TaN (P-6m2), dissolved Ir, rich limits set by the pure elements or spontaneous vacancies, ignoring other compounds; r²SCAN (remark: this method missed its lab check); equilibrium activation energy of diffusion by N vacancies, from its most stable site (Ta-rich) 7.95 eV; equilibrium activation energy of diffusion by N vacancies, from its most stable site (N-rich) 15.91 eV